First-principles data

When the (11-20) surface of RuTlTeO6 in P312 (5.3 Å film) is calculated with DFT-r2SCAN, the electronic density of states near the Fermi level (within about 0.2 eV) is 0.238 states/eV per atom, the spin polarisation near the Fermi level is 36.63 % and the maximum spin magnetic moment on a single atom is 0.468 Bohr magnetons.

We ran SevenNet-l3i5 (machine-learned potential) on the (010) surface plane of Cs2BaCd2O4 in C2/m (film thickness 5.9 Å) and found that its γ_surf is 0.36 J m⁻².

When the (101) surface plane of ScZr2Ni2 in P4/mbm (film thickness 10.4 Å) is calculated with MACE-MPA-0 (machine-learned potential), the γ_surf is 1.56 J m⁻².

When the (101) surface of MgSc3Fe2 in P4/mmm (11.9 Å film) is calculated with DFT-r2SCAN, the work function is 3.47 eV.

When the (10-10) surface of Sc6Sn2Si in P-62m (6.6 Å film) is calculated with DFT (LDA), the electronic density of states near the Fermi level (within about 0.2 eV) is 1.761 states/eV per atom.

When the (110) surface plane of CaRhN in P4/mmm (film thickness 10.1 Å) is calculated with BLYP, the work function is 2.84 eV.

When a neutral vacancy on the tellurium sublattice (V(Te)) (site 2 of 2) in Cd2Hg2SeTe3 in Pmm2 (32-atom supercell, elemental reference states) is calculated with DFT-HSE06, the formation enthalpy is 2.19 eV.

When the (100) surface plane of RbMgAgTe2 in I-4m2 (film thickness 9.0 Å) is calculated with DFT (LDA) (remark: doubtful: the cells may differ in a second way, such as a distortion that only some of them made, so their differences needn't come from the stated change), the calculated direct gap E_g,dir is 1.278 eV.

We ran DFT-PBEsol on Sc2NbZn in P4/mmm and found that its bulk modulus B_0 is 92 GPa.

We ran DFT-HSE06 on neutral antisite zinc on the titanium sublattice (Zn(Ti)) (site 3 of 3) in Ti5Ir6Zn in C2/m (24-atom simulation cell) and found that its electronic density of states near the Fermi level (within about 0.4 eV) is 0.302 states/eV per atom.

When VIr2 in I41/amd is calculated with DFT-PBEsol, the lattice constant a is 3.768 Å, the lattice parameter c is 23.04 Å, the density is 17.68 g/cm3, the avg. NN distance r_NN is 2.647 Å and the min. internuclear distance is 2.638 Å.

When a neutral Yb vacancy in Yb2RuH6 in Fm-3m (36-atom cell, from the pure elements) is calculated with DFT-r2SCAN, the formation enthalpy is 7.53 eV.

When the (100) surface of Au2Ag2SnBi in I4mm (4.1 Å film) is calculated with DFT-HSE06 (remark: doubtful: it includes the strain energy of another functional's geometry), the γ_surf is 0.63 J m⁻².

We ran DD-r²SCANH on Y2VPO8 in I-4m2 and found that its calculated widest gap in the density of states around E_F is 6.040 eV and its calculated energy gap between occupied and unoccupied states is 6.040 eV.

We ran DFT-HSE06 on ZrRu2Sn in P4/mmm and found that its calculated energy gap between occupied and unoccupied states is 0.041 eV.

We ran BEEF-vdW on neutral antisite molybdenum on the tantalum sublattice (Mo(Ta)) in TaMoCo4Pt2 in Amm2 (32-atom supercell, elemental reference states) (remark: doubtful: it includes the strain energy of another functional's geometry) and found that its formation enthalpy is 1.11 eV.